Simulation summary

Task: estimate the r²SCAN+rVV10 result for a C atom (bonded to 3 C, and to Ru of the surface) of intact adsorbed (2,4-dimethylpentadienyl)(ethylcyclopentadienyl)ruthenium on clean (110)-oriented RuAl surface (1.00 nm⁻² coverage) (remark: partly dissociated, with a bond stretched by over 18%).
Answer: shortest C-C bond distance 1.43 Å, largest bonded C–C distance 1.50 Å, r(C_ads–Ru_surf) 2.14 Å and vertical position with respect to the top non-H surface atom prior to adsorption 2.4 Å